When In₂Sc₃P₅ (C2/m) is calculated with SOGGA, the density of states within about 0.4 eV of the Fermi level is 0.249 states/eV per atom.